Relaxed structures from a DFT study of Ni on Ge's site at the Lomer edge dislocation in Ge (Fd-3m)

They can include metastable forms and reference structures, such as a clean host or a free molecule. Learned potentials proposed many of the starting structures, and made any amorphous part.

The defect in the dipole's cell (Ge559Ni), relaxed in r2SCAN:
560
Lattice="19.962 -20.1924 -2.0262 19.9653 20.1924 1.9898 0 0 16.0607" pbc="T T T"
Ge 20.048 -18.035 -0.018
Ge 22.152 -16.589 -0.021
Ge 18.171 -16.547 -0.017
Ge 20.491 -12.265 -0.018
Ge 24.501 -12.267 -0.023
Ge 16.591 -12.204 -0.014
Ge 12.663 -12.081 -0.012
Ge 10.645 -10.765 -0.009
Ge 14.668 -10.756 -0.012
Ge 18.563 -10.784 -0.014
Ge 22.5 -10.814 -0.021
Ge 26.57 -10.845 -0.025
Ge 8.646 -6.778 -0.006
Ge 12.647 -6.767 -0.009
Ge 16.54 -6.571 0.003
Ge 20.403 -6.471 -0.012
Ge 24.438 -6.445 -0.023
Ge 28.571 -6.315 -0.032
Ge 32.666 -6.31 -0.032
Ge 10.643 -5.477 -0.008
Ge 6.782 -5.269 -0.007
Ge 14.511 -5.255 -0.007
Ge 18.383 -5.006 0.009
Ge 22.348 -5.02 -0.013
Ge 26.42 -4.964 -0.027
Ge 34.822 -4.958 -0.032
Ge 30.618 -4.778 -0.03
Ge 9.397 -1.313 -0.008
Ge 11.89 -1.312 -0.009
Ge 5.636 -0.824 -0.004
Ge 15.656 -0.807 -0.011
Ge 1.606 -0.748 -0.002
Ge 19.701 -0.723 -0.01
Ge 23.733 -0.708 0.018
Ge 37.496 -0.693 -0.036
Ge 27.838 -0.558 -0.021
Ge 33.392 -0.553 -0.031
Ge 21.587 0.768 0.066
Ge 19.685 -19.444 1.99
Ge 22.334 -15.154 1.988
Ge 18.357 -15.129 1.991
Ge 20.395 -13.694 1.989
Ge 24.423 -13.735 1.984
Ge 16.521 -13.577 1.994
Ge 10.645 -9.428 1.998
Ge 14.668 -9.414 1.994
Ge 18.565 -9.388 1.993
Ge 22.504 -9.36 1.986
Ge 26.574 -9.34 1.983
Ge 30.612 -9.337 1.978
Ge 8.628 -8.111 2.001
Ge 12.658 -8.1 1.997
Ge 16.595 -7.965 1.996
Ge 20.493 -7.907 1.992
Ge 24.507 -7.912 1.986
Ge 28.591 -7.829 1.98
Ge 10.647 -4.174 1.999
Ge 6.87 -3.906 2.001
Ge 14.429 -3.893 1.999
Ge 18.211 -3.562 2.031
Ge 22.196 -3.569 1.99
Ge 26.302 -3.512 1.976
Ge 34.955 -3.495 1.976
Ge 30.621 -3.241 1.976
Ge 8.873 -2.601 1.999
Ge 12.419 -2.598 2
Ge 5.192 -2.221 2.004
Ge 16.102 -2.199 2
Ge 20.119 -2.07 2.032
Ge 24.138 -2.111 2.033
Ge 37.152 -2.112 1.972
Ge 28.262 -1.98 1.983
Ge 32.985 -1.971 1.976
Ge 8.272 1.972 2.002
Ge 13.006 1.976 1.996
Ge 4.104 2.112 2.006
Ge 17.169 2.141 2
Ge 25.16 2.188 2.011
Ge 36.064 2.223 1.974
Ge 28.839 2.597 1.982
Ge 32.385 2.603 1.979
Ge 10.637 3.241 1.998
Ge 6.301 3.497 2.002
Ge 14.97 3.504 1.993
Ge 19.103 3.607 1.993
Ge 23.048 3.551 2.036
Ge 26.826 3.888 1.989
Ge 34.387 3.909 1.977
Ge 30.61 4.175 1.981
Ge 8.62 7.829 1.999
Ge 12.668 7.828 1.995
Ge 16.745 7.923 1.99
Ge 20.763 7.91 1.993
Ge 24.662 7.968 1.987
Ge 28.598 8.1 1.983
Ge 10.646 9.336 1.997
Ge 14.68 9.347 1.993
Ge 18.753 9.364 1.991
Ge 22.691 9.391 1.987
Ge 26.589 9.416 1.984
Ge 24.736 13.579 1.985
Ge 16.832 13.737 1.993
Ge 20.861 13.696 1.989
Ge 22.899 15.13 1.987
Ge 18.922 15.156 1.99
Ge 21.125 2.072 2.193
Ge 20.048 -18.035 3.998
Ge 22.152 -16.589 3.995
Ge 18.171 -16.548 3.998
Ge 20.491 -12.265 3.997
Ge 24.501 -12.267 3.992
Ge 16.59 -12.205 4.001
Ge 12.663 -12.082 4.003
Ge 10.645 -10.765 4.005
Ge 14.668 -10.756 4.002
Ge 18.563 -10.786 4
Ge 22.5 -10.814 3.994
Ge 26.57 -10.844 3.99
Ge 8.643 -6.779 4.008
Ge 12.643 -6.769 4.003
Ge 16.526 -6.59 4.001
Ge 20.405 -6.475 3.996
Ge 24.436 -6.442 3.991
Ge 28.57 -6.316 3.988
Ge 32.664 -6.308 3.985
Ge 10.641 -5.479 4.006
Ge 6.78 -5.269 4.009
Ge 14.507 -5.259 4.003
Ge 18.367 -5.036 3.999
Ge 22.345 -5.017 3.994
Ge 26.424 -4.964 3.99
Ge 34.822 -4.958 3.984
Ge 30.617 -4.776 3.987
Ge 9.398 -1.312 4.006
Ge 11.891 -1.31 4.008
Ge 5.635 -0.823 4.012
Ge 15.657 -0.803 4.002
Ge 1.606 -0.748 4.014
Ge 23.61 -0.685 3.99
Ge 37.496 -0.693 3.98
Ge 27.843 -0.57 3.988
Ge 33.392 -0.553 3.983
Ge 19.811 -0.511 4.024
Ge 7.863 0.554 4.01
Ge 13.419 0.563 4.004
Ge 3.76 0.694 4.014
Ge 17.53 0.726 4.004
Ni 21.693 0.723 3.994
Ge 25.581 0.739 3.99
Ge 35.621 0.824 3.982
Ge 29.369 1.302 3.985
Ge 31.86 1.314 3.987
Ge 10.639 4.778 4.006
Ge 6.434 4.96 4.009
Ge 14.842 4.964 4.002
Ge 18.89 5.041 3.994
Ge 22.898 5.04 3.992
Ge 26.749 5.258 3.989
Ge 34.475 5.27 3.985
Ge 30.615 5.478 3.987
Ge 8.59 6.31 4.007
Ge 12.689 6.312 4.004
Ge 16.813 6.463 3.999
Ge 20.853 6.474 3.995
Ge 24.734 6.595 3.993
Ge 28.612 6.768 3.99
Ge 32.612 6.778 3.986
Ge 14.684 10.849 4.002
Ge 18.754 10.817 3.998
Ge 22.693 10.788 3.994
Ge 26.588 10.757 3.992
Ge 24.665 12.207 3.993
Ge 16.754 12.27 4
Ge 20.764 12.268 3.996
Ge 12.674 12.366 4.004
Ge 23.084 16.549 3.995
Ge 19.104 16.591 3.998
Ge 21.207 18.036 3.996
Ge 21.091 2.047 5.796
Ge 24.132 -2.113 5.95
Ge 23.029 3.528 5.938
Ge 19.684 -19.443 6.006
Ge 22.334 -15.154 6.003
Ge 18.356 -15.129 6.006
Ge 20.394 -13.694 6.004
Ge 24.423 -13.734 6
Ge 16.519 -13.577 6.009
Ge 10.645 -9.428 6.013
Ge 14.668 -9.414 6.009
Ge 18.565 -9.389 6.006
Ge 22.504 -9.36 6.001
Ge 26.574 -9.34 5.998
Ge 30.612 -9.336 5.996
Ge 8.628 -8.111 6.016
Ge 12.658 -8.101 6.011
Ge 16.595 -7.965 6.006
Ge 20.493 -7.908 6.001
Ge 24.507 -7.912 5.998
Ge 28.59 -7.829 5.998
Ge 10.643 -4.178 6.014
Ge 6.869 -3.908 6.016
Ge 14.423 -3.897 6.01
Ge 18.194 -3.58 5.973
Ge 22.189 -3.573 5.997
Ge 26.297 -3.511 6.001
Ge 34.955 -3.494 5.991
Ge 30.619 -3.241 5.997
Ge 8.871 -2.601 6.014
Ge 12.415 -2.601 6.015
Ge 5.191 -2.222 6.02
Ge 16.095 -2.202 6.005
Ge 20.1 -2.094 5.977
Ge 37.151 -2.111 5.988
Ge 28.26 -1.981 5.994
Ge 32.983 -1.971 5.991
Ge 8.271 1.972 6.017
Ge 13.001 1.976 6.012
Ge 4.104 2.113 6.021
Ge 17.154 2.139 6.001
Ge 25.155 2.183 5.968
Ge 36.064 2.222 5.99
Ge 28.835 2.596 5.988
Ge 32.383 2.603 5.994
Ge 10.635 3.242 6.014
Ge 6.3 3.497 6.017
Ge 14.963 3.506 6.014
Ge 19.083 3.607 5.997
Ge 26.821 3.885 5.988
Ge 34.386 3.908 5.993
Ge 30.607 4.173 5.993
Ge 8.62 7.829 6.015
Ge 12.667 7.829 6.012
Ge 16.744 7.923 6.007
Ge 20.761 7.91 5.997
Ge 24.66 7.968 5.997
Ge 28.598 8.1 5.996
Ge 10.645 9.337 6.014
Ge 14.679 9.348 6.011
Ge 18.752 9.364 6.006
Ge 22.69 9.39 6
Ge 26.588 9.415 6
Ge 24.735 13.579 6
Ge 16.831 13.737 6.008
Ge 20.861 13.696 6.004
Ge 22.899 15.131 6.003
Ge 18.921 15.156 6.006
Ge 21.574 0.749 7.931
Ge 20.048 -18.034 8.013
Ge 22.152 -16.588 8.01
Ge 18.171 -16.547 8.014
Ge 20.491 -12.265 8.012
Ge 24.501 -12.267 8.008
Ge 16.59 -12.205 8.016
Ge 12.661 -12.083 8.017
Ge 10.643 -10.767 8.019
Ge 14.666 -10.757 8.016
Ge 18.562 -10.784 8.014
Ge 22.5 -10.814 8.008
Ge 26.57 -10.844 8.006
Ge 8.642 -6.782 8.025
Ge 12.644 -6.77 8.018
Ge 16.533 -6.579 8.003
Ge 20.4 -6.473 8.004
Ge 24.437 -6.446 8.006
Ge 28.569 -6.313 8.008
Ge 32.664 -6.307 8.002
Ge 10.641 -5.48 8.023
Ge 6.781 -5.27 8.024
Ge 14.509 -5.257 8.018
Ge 18.376 -5.015 7.994
Ge 22.347 -5.021 8.003
Ge 26.418 -4.963 8.006
Ge 34.822 -4.958 7.999
Ge 30.616 -4.777 8.002
Ge 9.395 -1.313 8.022
Ge 11.887 -1.312 8.022
Ge 5.634 -0.823 8.027
Ge 15.65 -0.81 8.015
Ge 1.605 -0.747 8.029
Ge 19.688 -0.738 8.008
Ge 23.727 -0.716 7.967
Ge 37.495 -0.692 7.995
Ge 27.836 -0.559 7.998
Ge 33.391 -0.553 7.998
Ge 7.862 0.555 8.025
Ge 13.417 0.558 8.018
Ge 3.76 0.694 8.029
Ge 17.525 0.708 8.002
Ge 25.599 0.809 7.995
Ge 35.619 0.825 7.997
Ge 29.365 1.312 7.999
Ge 31.857 1.314 8.001
Ge 10.64 4.778 8.022
Ge 6.434 4.96 8.025
Ge 14.841 4.963 8.019
Ge 18.903 5.035 8.007
Ge 22.861 4.994 7.971
Ge 26.742 5.249 7.995
Ge 34.473 5.27 8
Ge 30.61 5.476 8
Ge 8.591 6.311 8.023
Ge 12.688 6.313 8.022
Ge 16.814 6.456 8.014
Ge 20.853 6.476 8.002
Ge 24.71 6.56 7.978
Ge 28.606 6.764 8
Ge 32.608 6.777 7.999
Ge 14.684 10.849 8.019
Ge 18.755 10.817 8.013
Ge 22.692 10.786 8.007
Ge 26.587 10.757 8.006
Ge 24.665 12.206 8.007
Ge 16.754 12.27 8.016
Ge 20.764 12.267 8.012
Ge 12.673 12.367 8.02
Ge 23.084 16.548 8.011
Ge 19.103 16.591 8.014
Ge 21.207 18.036 8.011
Ge 19.684 -19.443 10.021
Ge 22.334 -15.153 10.019
Ge 18.356 -15.128 10.022
Ge 20.394 -13.693 10.02
Ge 24.424 -13.734 10.015
Ge 16.52 -13.575 10.025
Ge 10.643 -9.432 10.027
Ge 14.67 -9.41 10.019
Ge 18.564 -9.386 10.02
Ge 22.502 -9.359 10.015
Ge 26.574 -9.34 10.014
Ge 30.611 -9.336 10.013
Ge 8.622 -8.122 10.03
Ge 12.657 -8.1 10.027
Ge 16.599 -7.956 10.016
Ge 20.493 -7.904 10.016
Ge 24.505 -7.913 10.014
Ge 28.589 -7.828 10.014
Ge 10.641 -4.177 10.029
Ge 6.868 -3.908 10.031
Ge 14.42 -3.898 10.027
Ge 18.173 -3.622 10.015
Ge 22.161 -3.594 10.013
Ge 26.275 -3.494 10.008
Ge 34.953 -3.494 10.006
Ge 30.613 -3.239 10.009
Ge 8.87 -2.601 10.029
Ge 12.413 -2.601 10.03
Ge 5.191 -2.222 10.034
Ge 16.095 -2.208 10.022
Ge 20.059 -2.146 10.024
Ge 24.074 -2.104 10.005
Ge 37.15 -2.111 10.003
Ge 28.244 -1.969 10.009
Ge 32.981 -1.969 10.006
Ge 8.273 1.971 10.033
Ge 13.011 1.972 10.026
Ge 4.104 2.113 10.037
Ge 17.181 2.113 10.017
Ge 21.199 2.148 9.985
Ge 25.159 2.205 10.005
Ge 36.064 2.223 10.005
Ge 28.84 2.602 10.007
Ge 32.384 2.602 10.009
Ge 10.641 3.24 10.029
Ge 6.301 3.497 10.032
Ge 14.981 3.497 10.024
Ge 19.097 3.6 10.012
Ge 23.081 3.621 10.01
Ge 26.832 3.897 10.008
Ge 34.386 3.909 10.008
Ge 30.613 4.178 10.01
Ge 8.62 7.83 10.031
Ge 12.668 7.828 10.029
Ge 16.748 7.918 10.022
Ge 20.763 7.907 10.013
Ge 24.648 7.944 9.997
Ge 28.595 8.095 10.008
Ge 10.645 9.337 10.031
Ge 14.681 9.345 10.026
Ge 18.752 9.362 10.019
Ge 22.692 9.386 10.012
Ge 26.579 9.4 10.004
Ge 24.735 13.576 10.015
Ge 16.832 13.737 10.024
Ge 20.861 13.695 10.02
Ge 22.899 15.129 10.018
Ge 18.922 15.156 10.021
Ge 20.048 -18.034 12.028
Ge 22.152 -16.589 12.025
Ge 18.172 -16.547 12.028
Ge 20.49 -12.263 12.028
Ge 24.5 -12.266 12.023
Ge 16.591 -12.201 12.032
Ge 12.666 -12.076 12.035
Ge 10.645 -10.764 12.038
Ge 18.563 -10.779 12.031
Ge 22.499 -10.812 12.024
Ge 26.57 -10.845 12.021
Ge 14.673 -10.745 12.034
Ge 8.64 -6.784 12.035
Ge 12.642 -6.769 12.034
Ge 16.523 -6.594 12.032
Ge 20.398 -6.479 12.026
Ge 24.433 -6.447 12.022
Ge 28.561 -6.306 12.019
Ge 32.663 -6.308 12.015
Ge 10.639 -5.481 12.035
Ge 6.78 -5.271 12.038
Ge 14.507 -5.258 12.035
Ge 18.362 -5.04 12.031
Ge 22.343 -5.026 12.026
Ge 34.821 -4.958 12.013
Ge 26.404 -4.95 12.021
Ge 30.613 -4.775 12.017
Ge 9.396 -1.313 12.037
Ge 11.888 -1.312 12.038
Ge 5.635 -0.824 12.042
Ge 15.652 -0.815 12.032
Ge 1.605 -0.748 12.044
Ge 19.686 -0.737 12.029
Ge 23.731 -0.697 12.024
Ge 37.495 -0.692 12.01
Ge 27.835 -0.556 12.019
Ge 33.391 -0.553 12.014
Ge 7.863 0.554 12.04
Ge 13.421 0.556 12.034
Ge 3.76 0.694 12.044
Ge 17.527 0.702 12.03
Ge 21.574 0.744 12.027
Ge 25.606 0.82 12.022
Ge 35.62 0.825 12.012
Ge 29.366 1.314 12.016
Ge 31.858 1.314 12.017
Ge 10.643 4.777 12.037
Ge 6.434 4.96 12.04
Ge 14.852 4.956 12.033
Ge 18.917 5.029 12.026
Ge 22.892 5.045 12.023
Ge 26.749 5.256 12.018
Ge 34.475 5.271 12.016
Ge 30.616 5.48 12.018
Ge 8.592 6.31 12.038
Ge 12.695 6.307 12.035
Ge 16.825 6.45 12.03
Ge 20.858 6.484 12.026
Ge 24.733 6.594 12.021
Ge 28.612 6.768 12.019
Ge 32.613 6.782 12.017
Ge 26.577 10.739 12.019
Ge 14.684 10.848 12.033
Ge 18.756 10.814 12.028
Ge 22.694 10.78 12.023
Ge 24.665 12.202 12.022
Ge 16.755 12.268 12.03
Ge 20.766 12.263 12.026
Ge 12.673 12.366 12.034
Ge 23.083 16.549 12.026
Ge 19.102 16.591 12.029
Ge 21.206 18.036 12.026
Ge 19.685 -19.444 14.036
Ge 22.334 -15.154 14.033
Ge 18.356 -15.128 14.036
Ge 20.394 -13.693 14.034
Ge 24.423 -13.735 14.03
Ge 16.52 -13.575 14.039
Ge 10.647 -9.427 14.045
Ge 14.674 -9.405 14.046
Ge 18.565 -9.384 14.041
Ge 22.503 -9.359 14.033
Ge 26.574 -9.34 14.028
Ge 30.612 -9.338 14.022
Ge 8.629 -8.11 14.046
Ge 12.66 -8.098 14.044
Ge 20.493 -7.903 14.039
Ge 24.506 -7.913 14.031
Ge 28.59 -7.829 14.023
Ge 10.641 -4.178 14.043
Ge 6.869 -3.908 14.045
Ge 14.423 -3.897 14.044
Ge 18.178 -3.619 14.042
Ge 22.164 -3.592 14.035
Ge 26.276 -3.493 14.032
Ge 34.953 -3.495 14.021
Ge 30.614 -3.24 14.024
Ge 8.87 -2.602 14.045
Ge 12.414 -2.603 14.044
Ge 5.191 -2.223 14.049
Ge 16.097 -2.207 14.044
Ge 20.063 -2.141 14.041
Ge 24.076 -2.101 14.046
Ge 37.151 -2.111 14.017
Ge 28.246 -1.969 14.03
Ge 32.982 -1.97 14.021
Ge 8.274 1.971 14.048
Ge 13.014 1.972 14.042
Ge 17.184 2.115 14.042
Ge 25.162 2.207 14.036
Ge 36.064 2.223 14.02
Ge 28.842 2.601 14.025
Ge 32.385 2.602 14.025
Ge 10.642 3.24 14.044
Ge 6.302 3.496 14.047
Ge 14.984 3.497 14.043
Ge 19.101 3.602 14.042
Ge 23.087 3.628 14.042
Ge 26.835 3.898 14.028
Ge 34.387 3.909 14.023
Ge 30.613 4.177 14.025
Ge 8.62 7.829 14.045
Ge 12.67 7.826 14.041
Ge 16.749 7.918 14.037
Ge 20.764 7.909 14.037
Ge 24.653 7.95 14.042
Ge 28.597 8.097 14.029
Ge 10.648 9.334 14.043
Ge 14.682 9.344 14.038
Ge 18.753 9.362 14.038
Ge 22.694 9.387 14.034
Ge 26.584 9.405 14.037
Ge 24.735 13.576 14.029
Ge 16.831 13.737 14.038
Ge 20.861 13.694 14.034
Ge 22.899 15.129 14.032
Ge 18.921 15.155 14.035
Ge 16.602 -7.951 14.051
Ge 4.105 2.113 14.051
Ge 21.206 2.155 14.059
Ge 25.605 0.813 16.048
Ge 35.62 0.824 16.027
Ge 29.368 1.311 16.033
Ge 31.86 1.314 16.033
Ge 14.846 4.963 16.047
Ge 18.908 5.036 16.045
Ge 26.746 5.252 16.041
Ge 34.475 5.271 16.03
Ge 30.613 5.478 16.034
Ge 12.691 6.31 16.048
Ge 16.819 6.455 16.045
Ge 20.858 6.478 16.049
Ge 28.609 6.767 16.038
Ge 32.611 6.781 16.031
Ge 14.685 10.848 16.045
Ge 18.755 10.817 16.045
Ge 22.694 10.786 16.041
Ge 26.589 10.757 16.038
Ge 24.666 12.206 16.038
Ge 16.755 12.269 16.045
Ge 20.765 12.267 16.041
Ge 12.674 12.365 16.047
Ge 23.084 16.548 16.04
Ge 19.103 16.59 16.043
Ge 21.207 18.035 16.041
Ge 7.863 0.554 16.055
Ge 13.421 0.558 16.051
Ge 3.76 0.693 16.059
Ge 17.532 0.711 16.06
Ge 10.641 4.777 16.051
Ge 6.434 4.96 16.055
Ge 22.873 5.008 16.071
Ge 8.591 6.309 16.052
Ge 24.72 6.571 16.06
